Computed values

crystal; space group; theory; result
ordered Ba1.5Ca0.5GeO3; P-3m1, trigonal; r²SCAN; "electrons per atom (filled shells, O 2p) 5.2; band centre from the valence band top (filled shells, O 2p) -2.88 eV"
Al2CLa6; Fm-3m, cubic; r²SCAN; "electrons per atom (filled shells, La 5d) 2.2; band centre from the Fermi level (filled shells, La 5d) -1.48 eV; electrons per atom (filled shells, La 4f) 0.1; band centre from the Fermi level (filled shells, La 4f) -1.31 eV; electrons per atom (filled shells, Al 3p) 2.2; band centre from the Fermi level (filled shells, Al 3p) -1.08 eV"
LaP2Rh2; P4/nmm, tetragonal; r²SCAN; "electrons per atom (filled shells, La 5d) 2.3; band centre from the Fermi level (filled shells, La 5d) -3.10 eV; electrons per atom (filled shells, La 4f) 0.2; band centre from the Fermi level (filled shells, La 4f) -2.18 eV; electrons per atom (filled shells, Rh 4d) 8.3; band centre from the Fermi level (filled shells, Rh 4d) -3.26 eV"
LaLiSr2Te4; P2/m, monoclinic; r2SCAN+rVV10; "electrons per atom (filled shells, La 5d) 1.8; electrons per atom (filled shells, La 4f) 0.2; band centre from the valence band top (filled shells, La 4f) -1.02 eV; electrons per atom (filled shells, Te 5s) 1.8; band centre from the valence band top (filled shells, Te 5s) -9.87 eV; electrons per atom (filled shells, Te 5p) 5.1"
FeKO8Pd3; Cm, monoclinic; r²SCAN; "electrons per atom (filled shells, O 2p) 4.9; band centre from the valence band top (filled shells, O 2p) -3.87 eV"
RaTiTeO6; P-31c; r²SCAN; "electrons per atom (filled shells, Ti 3d) 1.9; band centre from the valence band top (filled shells, Ti 3d) -2.64 eV; electrons per atom (filled shells, Te 5s) 0.7; band centre from the valence band top (filled shells, Te 5s) -8.73 eV; electrons per atom (filled shells, Te 5p) 1.2; band centre from the valence band top (filled shells, Te 5p) -4.83 eV"
ordered AuIn0.5Al1.5; P-4m2, tetragonal; r²SCAN; "electrons per atom (filled shells, Au 5d) 9.5; band centre from the Fermi level (filled shells, Au 5d) -6.08 eV; electrons per atom (filled shells, In 5s) 1.1; band centre from the Fermi level (filled shells, In 5s) -6.24 eV; electrons per atom (filled shells, In 5p) 2.2; band centre from the Fermi level (filled shells, In 5p) -3.73 eV"
GaRhSc4Zn2; R-3m, rhombohedral; r²SCAN; "electrons per atom (filled shells, Sc 3d) 2.0; band centre from the Fermi level (filled shells, Sc 3d) -1.89 eV; electrons per atom (filled shells, Rh 4d) 8.4; band centre from the Fermi level (filled shells, Rh 4d) -2.76 eV; electrons per atom (filled shells, Zn 3d) 9.9; band centre from the Fermi level (filled shells, Zn 3d) -7.41 eV"
Ag6Ca2La; P6/mmm, hexagonal; r²SCAN; "electrons per atom (filled shells, La 5d) 2.3; band centre from the Fermi level (filled shells, La 5d) -2.17 eV; electrons per atom (filled shells, La 4f) 0.2; band centre from the Fermi level (filled shells, La 4f) -2.00 eV; electrons per atom (filled shells, Ag 4d) 9.9; band centre from the Fermi level (filled shells, Ag 4d) -5.02 eV"
CrPHS; R3m; r2SCAN+rVV10; "electrons per atom (filled shells, Cr 3d) 5.3; band centre from the valence band top (filled shells, Cr 3d) -2.37 eV; electrons per atom (filled shells, P 3p) 3.4; band centre from the valence band top (filled shells, P 3p) -4.22 eV; electrons per atom (filled shells, H 1s) 0.9; band centre from the valence band top (filled shells, H 1s) -6.60 eV"
NiSiY2; P21/m, monoclinic; r²SCAN; "electrons per atom (filled shells, Y 4d) 2.0; band centre from the Fermi level (filled shells, Y 4d) -1.99 eV; electrons per atom (filled shells, Ni 3d) 8.9; band centre from the Fermi level (filled shells, Ni 3d) -1.89 eV; electrons per atom (filled shells, Si 3p) 3.3; band centre from the Fermi level (filled shells, Si 3p) -2.43 eV"
CuIr6Rh5; Immm, orthorhombic; r²SCAN; "electrons per atom (filled shells, Rh 4d) 8.1; band centre from the Fermi level (filled shells, Rh 4d) -3.42 eV; electrons per atom (filled shells, Ir 5d) 7.9; band centre from the Fermi level (filled shells, Ir 5d) -3.57 eV; electrons per atom (filled shells, Cu 3d) 9.7; band centre from the Fermi level (filled shells, Cu 3d) -2.91 eV"
SrZn2; Imma, orthorhombic; r²SCAN; "electrons per atom (filled shells, Zn 3d) 10; band centre from the Fermi level (filled shells, Zn 3d) -7.28 eV"
Ca2Ir3InGa4; P-4m2; r²SCAN; "electrons per atom (filled shells, Ir 5d) 8.2; band centre from the Fermi level (filled shells, Ir 5d) -2.51 eV; electrons per atom (filled shells, In 5s) 1.0; band centre from the Fermi level (filled shells, In 5s) -6.84 eV; electrons per atom (filled shells, In 5p) 2.3; band centre from the Fermi level (filled shells, In 5p) -4.00 eV"
FeNi; Pnma, orthorhombic; r²SCAN; "electrons per atom (filled shells, Fe 3d) 6.7; band centre from the Fermi level (filled shells, Fe 3d) -3.09 eV; electrons per atom (filled shells, Ni 3d) 8.8; band centre from the Fermi level (filled shells, Ni 3d) -2.40 eV"
Ag5F12Tl2; P-1, triclinic; r²SCAN; "electrons per atom (filled shells, Tl 6s) 0.7; band centre from the valence band top (filled shells, Tl 6s) -6.82 eV; electrons per atom (filled shells, Tl 6p) 0.5; band centre from the valence band top (filled shells, Tl 6p) -4.75 eV; electrons per atom (filled shells, Ag 4d) 9.8; band centre from the valence band top (filled shells, Ag 4d) -1.36 eV"
Pd2Zn3In; P6/mmm; r²SCAN; "electrons per atom (filled shells, Pd 4d) 9.5; band centre from the Fermi level (filled shells, Pd 4d) -3.42 eV; electrons per atom (filled shells, Zn 3d) 10; band centre from the Fermi level (filled shells, Zn 3d) -7.81 eV; electrons per atom (filled shells, In 5s) 1.3; band centre from the Fermi level (filled shells, In 5s) -6.00 eV"
Zr4NiGa3; Pmm2; r²SCAN; "electrons per atom (filled shells, Zr 4d) 3.0; band centre from the Fermi level (filled shells, Zr 4d) -1.63 eV; electrons per atom (filled shells, Ni 3d) 8.7; band centre from the Fermi level (filled shells, Ni 3d) -2.30 eV; electrons per atom (filled shells, Ga 4s) 1.1; band centre from the Fermi level (filled shells, Ga 4s) -6.67 eV"
Ba3Rh7In2; R-3m; r²SCAN; "electrons per atom (filled shells, In 5p) 2.1; band centre from the Fermi level (filled shells, In 5p) -2.97 eV"
AlLaNi2; P63/mmc, hexagonal; r²SCAN; "electrons per atom (filled shells, Al 3p) 2.4; band centre from the Fermi level (filled shells, Al 3p) -2.79 eV"
CaIn2P2; P63/mmc; r²SCAN; "electrons per atom (filled shells, In 5s) 1.1; band centre from the valence band top (filled shells, In 5s) -6.32 eV; electrons per atom (filled shells, In 5p) 1.8; electrons per atom (filled shells, P 3p) 4.2; band centre from the valence band top (filled shells, P 3p) -3.07 eV"
Al2CSc6; Fm-3m, cubic; r²SCAN; "electrons per atom (filled shells, Sc 3d) 1.8; band centre from the Fermi level (filled shells, Sc 3d) -1.75 eV; electrons per atom (filled shells, Al 3p) 2.8; band centre from the Fermi level (filled shells, Al 3p) -1.87 eV; electrons per atom (filled shells, C 2p) 3.4; band centre from the Fermi level (filled shells, C 2p) -3.18 eV"
F7GeTl3; Cm, monoclinic; r2SCAN+rVV10; "electrons per atom (filled shells, Tl 6s) 1.8; band centre from the valence band top (filled shells, Tl 6s) -2.18 eV; electrons per atom (filled shells, Tl 6p) 0.5; band centre from the valence band top (filled shells, Tl 6p) -3.06 eV; electrons per atom (filled shells, Ge 4s) 0.5; band centre from the valence band top (filled shells, Ge 4s) -8.42 eV"
Ce3Si2S8I; C2/c; r²SCAN; "electrons per atom (filled shells, Ce 5d) 1.6; electrons per atom (filled shells, Ce 4f) 1.2; band centre from the valence band top (filled shells, Ce 4f) -0.21 eV; electrons per atom (filled shells, Si 3p) 2.2; electrons per atom (filled shells, S 3p) 4.6; band centre from the valence band top (filled shells, S 3p) -3.11 eV"
Sr2CuIn8; P4/mmm; r²SCAN; "electrons per atom (filled shells, Cu 3d) 9.7; band centre from the Fermi level (filled shells, Cu 3d) -3.36 eV; electrons per atom (filled shells, In 5s) 1.3; band centre from the Fermi level (filled shells, In 5s) -5.13 eV; electrons per atom (filled shells, In 5p) 2.1; band centre from the Fermi level (filled shells, In 5p) -2.66 eV"
RbTe2Ti; C2/c, monoclinic; r2SCAN+rVV10; "electrons per atom (filled shells, Rb 4p) 6.0; band centre from the valence band top (filled shells, Rb 4p) -11.60 eV; electrons per atom (filled shells, Ti 3d) 2.8; band centre from the valence band top (filled shells, Ti 3d) -1.51 eV; electrons per atom (filled shells, Te 5s) 1.8; band centre from the valence band top (filled shells, Te 5s) -10.61 eV"
Ti2Pt2InBi; I-42d; r²SCAN; "electrons per atom (filled shells, In 5p) 2.5; band centre from the valence band top (filled shells, In 5p) -2.44 eV; electrons per atom (filled shells, Bi 6s) 1.7; band centre from the valence band top (filled shells, Bi 6s) -11.60 eV; electrons per atom (filled shells, Bi 6p) 3.6; band centre from the valence band top (filled shells, Bi 6p) -3.49 eV"
In4IrPdSr2; Amm2, orthorhombic; r²SCAN; "electrons per atom (filled shells, In 5p) 2.3; band centre from the Fermi level (filled shells, In 5p) -2.61 eV"
YSc2Ga; Cmcm; r²SCAN; "electrons per atom (filled shells, Y 4d) 2.2; band centre from the Fermi level (filled shells, Y 4d) -1.21 eV; electrons per atom (filled shells, Sc 3d) 1.7; band centre from the Fermi level (filled shells, Sc 3d) -1.06 eV; electrons per atom (filled shells, Ga 4s) 1.3; band centre from the Fermi level (filled shells, Ga 4s) -6.33 eV"
Ir9Si2Sn3Y3; P-62m, hexagonal; r²SCAN; "electrons per atom (filled shells, Y 4d) 2.1; band centre from the Fermi level (filled shells, Y 4d) -3.06 eV; electrons per atom (filled shells, Ir 5d) 8.1; band centre from the Fermi level (filled shells, Ir 5d) -2.88 eV; electrons per atom (filled shells, Sn 5s) 1.3; band centre from the Fermi level (filled shells, Sn 5s) -8.69 eV"
Cs2Cu2F7Rb; I4/mmm, tetragonal; r2SCAN+U; "electrons per atom (filled shells, Cs 5p) 5.9; band centre from the valence band top (filled shells, Cs 5p) -6.51 eV; electrons per atom (filled shells, Rb 4p) 6.0; band centre from the valence band top (filled shells, Rb 4p) -8.15 eV; electrons per atom (filled shells, Cu 3d) 9.1; band centre from the valence band top (filled shells, Cu 3d) -3.50 eV"
C14H11O4Rb; C2/c; r2SCAN+rVV10; "electrons per atom (filled shells, O 2p) 4.7; band centre from the valence band top (filled shells, O 2p) -3.03 eV"